Calculated properties

[rev-vdW-DF2] a bilayer of GaSe-type Ga2SSe (Se-Ga-Ga-S from the bottom) on PtSe2 in AbC AbbA stacking, sites lettered from the bottom, anions in capitals, strained to a common lattice (remark: not checked against measurements): valence band maximum relative to the vacuum above = -5.688 eV, conduction band minimum relative to the vacuum above = -4.551 eV
[HSE06 on r2SCAN geometries] Ga2O3 (amorphous), O atom (bonded to 3 Ga; 2.87 Å from the defect) at an O vacancy (charge +2; the missing O was bonded to 3 Ga; nearest metals Ga at 1.7 Å, Ga at 2.1 Å, Ga at 2.8 Å, Ga at 3.1 Å and Ga at 3.6 Å) (remark: such values missed their lab check; a learned potential made the glass; includes a lasting rearrangement of the glass): quadrupole coupling C_Q of ¹⁷O = 5.66 MHz
[GGA-PBEsol] perovskite BaZrO3 supercell of 8 formula units with 1 Zr replaced by Ga and another 1 by Ta, lowest-energy configuration in the search, zero-stress geometry, symmetry P4/m (remark: not checked against measurements): lowest zone-center optical phonon (40-atom cell, no LO-TO splitting) = 53 cm-1, highest zone-center optical phonon (40-atom cell, no LO-TO splitting) = 813 cm-1
[HISS] zircon-type HfSiO4, antisite Si on the Hf sublattice (SiHf), spin magnetic moments of 1 and 0 μB in charge states +1 and 0, respectively (remark: the same atoms are lower as another defect): mass-weighted displacement ΔQ between the charge states (+1/0) = 2.79 amu^½ Å, largest displacement of an atom between the charge states (+1/0) = 0.16 Å
[optB88-vdW//rev-vdW-DF2] chd adsorbed on Ir(111) precovered with 5.8 CO per nm², 1.03 nm² cell, chd: 1,3-cyclohexadiene (remark: the same calculation in rev-vdW-DF2 missed its lab check on clean surfaces; the layer rearranges into a higher form than its reference, and a lower one may exist): adsorption energy (negative if bound) = -1.72 eV, change in adsorption energy from the clean surface (positive if weaker) = 0.66 eV
[a mean-field microkinetic model on r2SCAN+rVV10//rev-vdW-DF2 (worse than guessing on published processes)] thermal ALD of HfSi from the precursor HfBr4 with Si2Cl6 as second and H2 as third reactant on Si-terminated HfSi(210) (axes b < c < a), doses: 10 Pa for 2 s then 100 Pa for 10 s then 100 Pa for 10 s, with 5 s purges (remark: this model missed its lab check; some by-products' volatility is assumed; no growth of HfSi; that may be false, as this functional puts deposition too far uphill; not yet steady): net Hf growth per cycle (200 °C) = 0.00 atoms/nm², net Si growth per cycle (200 °C) = 0.00 atoms/nm², net Hf growth per cycle (300 °C) = 0.00 atoms/nm², net Si growth per cycle (300 °C) = 0.0056 atoms/nm²
[r2SCAN+rVV10] SiH3(NEt2) adsorbed on Si(111), with one H on each top Si atom, coverage 0.87 per nm², intact: deformation energy of the surface = 0.00 eV, deformation energy of the adsorbate = 0.02 eV, interaction energy of the deformed adsorbate and surface = -0.37 eV, nonlocal dispersion term of the adsorption energy = -0.30 eV
[r2SCAN+rVV10] a free-standing (0001) film of 6 cation layers cut from wurtzite (P63mc) ZnO, 2×2 cell, with 1 × (NH2⁻ added on the positive face and H⁺ added on the negative face) per 36 Å² cell (remark: not checked against measurements; includes the effect of the field from its faces' net charge): excess stress per face along the cell's 6.46 Å edge (positive if tensile) = -3.32 N/m, excess stress per face perpendicular to the cell's 6.46 Å edge (positive if tensile) = -4.08 N/m, magnitude of the shear excess stress per face along the cell's 6.46 Å edge = 0.00 N/m
[RPBE//r2SCAN+rVV10] hydroxylated monoclinic HfO2(-111), with 2.3 terminal OH and 2.3 bridging OH per nm², reaction O-H* + O-SiCl3* → (O)2SiCl2* + HCl (later ligand exchange; following O-H* + SiCl4 → O-SiCl3* + HCl; the grafted Si is bonded to two O of the surface), 1.31 nm² cell (remark: r2SCAN+rVV10 missed its lab check on barriers; other bonds change too; the forward barrier counts from a state in which a bond has already changed; the path ends above the lowest product, and the step's own rise may be far lower; the saddle may be that of another motion): overall barrier (largest rise from any state to a later one, desorption included) = 0.86 eV
[rev-vdW-DF2] elementary step Ni(CH2CHCH2)2* → Ni(CH2CHCH2)(CH2CHCH)* + H* over Al/Ni-terminated NiAl(110) with 12.8 Al adatoms per nm², simulation cell of 0.94 nm² in the surface plane (remark: the surface itself rearranges): C-H distance in the transition state (breaking bond) = 1.45 Å, magnitude of the transition state's imaginary frequency (rigid slab) = 987 cm-1, net Bader charge on the adsorbate in the transition state = -3.41 e, zero-point correction to the forward barrier = -0.22 eV
[r2SCAN+rVV10] amorphous phase of SnO2, reaction Sn-O + NH3 → Sn-NH2 + H-O of one molecule with one Sn-O bond, one typical site: 2.12 Å bond, attacked Sn with 6 O neighbors, leaving O with 4 Sn neighbors, angles to the bond 95°, 100° and 117° (remark: a learned potential made the glass; other bonds change too): zero-point correction to the energy of the molecule beside the bond before it reacts (relative to the free gas and the empty glass) = 0.18 eV, zero-point correction to the transition-state energy (relative to the free gas and the empty glass) = 0.07 eV, zero-point correction to the reaction energy (from the free gas and the empty glass) = 0.18 eV
[r²SCAN] Hg-substituted InAs (F-43m, 3.12% Hg occupancy on the In site, 5.6×10²⁰ cm⁻³), periodic dopant array, charge state q = 0, cell fixed to the undoped r2SCAN+rVV10 lattice, no SOC (remark: the same calculation in HSE06 missed its lab check): rise of the absorption edge (undoped host with as many holes in rigid bands) = 0.396 eV, optical effective mass (undoped host with as many holes in rigid bands) = 0.473 m_e, unscreened plasma energy (undoped host with as many holes in rigid bands) = 1.27 eV
[r²SCAN] P substituting for Si at the coincidence interface of tetragonal WSi2(110) with Ta-terminated WC-type TaN(0001), areal solute density 1/0.71 nm⁻², commensurate 4:9 surface cells, θ = 0.2°, ε(TaN) = 3.1%, 2.3% (remark: this method missed its lab check; an idealized interface, with no sites tried inside the TaN; the host has moments that may be an artifact; the conductor would break within itself first): Rice-Wang change in the work of separation per solute atom (negative if embrittling) (solute on the WSi2 fracture surface) = -0.03 eV, change in the work of separation per area (solute on the WSi2 fracture surface) = -0.01 J/m²
[r2SCAN+rVV10 on rescaled rev-vdW-DF2 geometries] single Ga_Ti substitution 0.2 Å below the (100) surface of TiN (remark: the same calculation in rev-vdW-DF2 missed its lab check on pure metals): substitution energy (Ga taken from gaseous GaH3 minus 3/2 H2, Ti returned to solid Ti) = 2.33 eV, segregation energy (from the like site 4.2 Å deep, negative if this site is favored) = -0.51 eV
[r2SCAN+rVV10//rev-vdW-DF2] Si3H8(ads) → SiH3SiHSiH3(ads) + H(ads) on Si-terminated PtSi(011), axes b < a < c, at an F precoverage of 5.1 nm⁻², simulation cell of 1.58 nm² in the surface plane (remark: the same calculation in rev-vdW-DF2 missed its lab check on clean surfaces' barriers; it may split as it lands): activation barrier from the adsorbed reactant = 0.39 eV
[HSE] HfZrO4 (Pc), Al on Hf's site next to La on Hf's site, polar orthorhombic phase, Hf and Zr in alternate (001) planes, charge -1, spin 1/2, about C1 symmetry, nucleus: La with 8 O at 2.21 to 2.95 Å, part of the defect, 2.6 Å from the atom with the most spin (remark: this charge is never the stable one): net spin on the atom (in its Voronoi cell) = 0.009 electrons, net s spin on the atom (in its PAW sphere) = 0.001 electrons, net p spin on the atom (in its PAW sphere) = 0.006 electrons, net f spin on the atom (in its PAW sphere) = 0.001 electrons